First-principles data

compound; symmetry; method; result
Co8MnS8; Fm-3m, cubic; r2SCAN; atomic volume 14.8 A^3/atom
Mg2Cu3Ga2; C2/m, monoclinic; r2SCAN; "Cu–Cu nearest-neighbor distance 2.48 Å; minimum Cu–Ga interatomic distance 2.48 Å; minimum Mg–Ga interatomic distance 2.72 Å"
TiFe; Pm-3m, cubic; r2SCAN; "plasma frequency ω_p 3.72 eV; root mean square (RMS) electron velocity on the Fermi surface 5.99 ×10⁵ m/s; ρ_0λ product 21.6 ×10⁻¹⁶ Ω m²"
Ba2Au7Sb; P-4m2, tetragonal; HSE06; computed band gap with SOC 0.00 eV
Ba2Au6AlSi; Immm, orthorhombic; r2SCAN; computed band gap with SOC 0.00 eV
Y2ScGa9; P4/mmm, tetragonal; r2SCAN; E_f -0.52 eV/atom
Y3Mg3IrCuZn; P-6, hexagonal; r2SCAN; "3d-projected electron count per Zn site in the occupied bands 10; normalized first moment of the occupied Zn 3d projected density of states about E_F -7.20 eV"
Y4PuSe5; Immm; r2SCAN; magnetic moment 0.00 μB/atom
YRuGe; I4/mmm, tetragonal; r2SCAN; "4d-projected electron count per Y site in the occupied bands 2.0; normalized first moment of the occupied Y 4d projected density of states about E_F -2.32 eV; 4d-projected electron count per Ru site in the occupied bands 7.4; normalized first moment of the occupied Ru 4d projected density of states about E_F -2.24 eV; 4s-projected electron count per Ge site in the occupied bands 1.3; normalized first moment of the occupied Ge 4s projected density of states about E_F -8.93 eV"
MgV2Ir3; P4/mmm, tetragonal; r2SCAN; "zz component of the Mg electric-field-gradient tensor in its principal axis system -0.10 ×10²¹ V/m²; electric field gradient asymmetry η at the magnesium nucleus 0.00; Mg quadrupolar coupling magnitude 0.501 MHz; highest ν_NQR(Mg) 0.150 MHz; zz component of the V electric-field-gradient tensor in its principal axis system 0.80 ×10²¹ V/m²; electric field gradient asymmetry η at the vanadium nucleus 0.00"
KCaAlF6; Imma; r2SCAN; "minimum Al–F interatomic distance 1.78 Å; minimum Ca–F interatomic distance 2.20 Å; minimum K–F interatomic distance 2.75 Å"
Na2Li3FeO4; Pnnm, orthorhombic; r2SCAN+U; "avg. Bader vol. (Na) 8.4 Å3; avg. Bader vol. (Li) 2.9 Å3; avg. Bader vol. (Fe) 9.8 Å3; avg. Bader vol. (O) 17.8 Å3"
PbMgF4; Cmc21, orthorhombic; r2SCAN + spin-orbit coupling; r2SCAN band gap with spin-orbit coupling 4.99 eV
KPdPu2Se4; Cmcm, orthorhombic; r2SCAN+rVV10; "mean atoms-in-molecules (AIM) charge on K 0.81 e; mean atoms-in-molecules (AIM) charge on Pd -0.11 e; mean atoms-in-molecules (AIM) charge on Pu 1.71 e; mean atoms-in-molecules (AIM) charge on Se -1.03 e"
Na3MnOS3; Cmc21; r2SCAN; "minimum Mn–O interatomic distance 1.65 Å; minimum Mn–S interatomic distance 2.11 Å; minimum Na–O interatomic distance 2.27 Å"
SrAu2GaSn; I-4m2, tetragonal; r2SCAN; "avg. Bader vol. (Sr) 19.8 Å3; avg. Bader vol. (Au) 28.3 Å3; avg. Bader vol. (Ga) 18.4 Å3; avg. Bader vol. (Sn) 22.9 Å3"
RbAgHfTeSeS; P21/m; r2SCAN+rVV10; "small-sphere absorption in water over the 400–700 nm range 6.1 μm²/μm³; small-sphere absorption in water over the 700–1350 nm range 0.68 μm²/μm³"
SrYCuSe3; Pnma, orthorhombic; HSE06; computed band gap E_g 1.93 eV
CuAl5Se8; C2, monoclinic; r2SCAN; "m_e* along c 0.17 mₑ; electron effective mass along b 0.40 mₑ; conduction-band effective mass along a 0.41 mₑ"
PbUSn2S6; R3, rhombohedral; r2SCAN+rVV10; m_e* 37.00 mₑ
SnV2O7; Pa-3, cubic; r2SCAN; bulk modulus 67 GPa
La5CoSi2; Pbam; r2SCAN; "plasma frequency ω_p 2.04 eV; root mean square (RMS) electron velocity on the Fermi surface 2.56 ×10⁵ m/s; ρ_0λ product 32.6 ×10⁻¹⁶ Ω m²; ω_p,min 1.80 eV; maximum plasma frequency 2.37 eV; ρ × λ (best axis) 25.8 ×10⁻¹⁶ Ω m²"
AgPd3S4; P42/m; r2SCAN; "C11 136 GPa; C12 79.2 GPa; C13 74.4 GPa; C33 185 GPa; C44 16.8 GPa; C66 35.6 GPa"
Sr2Zn4InSi3; P-4m2, tetragonal; r2SCAN; "PDOS(E_F) of strontium 4d orbitals per eV per atom of Sr 0.23; PDOS(E_F) of zinc 3d orbitals per eV per atom of Zn 0.011; PDOS(E_F) of indium 5s orbitals per eV per atom of In 0.091; PDOS(E_F) of indium 5p orbitals per eV per atom of In 0.30; PDOS(E_F) of silicon 3p orbitals per eV per atom of Si 0.28"